Computed values

At the GGA-PBEsol level, Ti2GeSi3 (P2/c) (+1% biaxial strain in the (001) plane) shows a density of states within about 0.4 eV of the Fermi level of 0.355 states/eV per atom, an energy relative to the unstrained cell of 2.856 meV/atom and a mean in-plane stress, positive in tension of 3.184 GPa. According to revTPSS, Pt2PdIrSi4 (Pm, No. 6) (on the lattice of Pt2PdNiSi4) has a density of states within about 0.2 eV of the Fermi level of 0.222 states/eV per atom.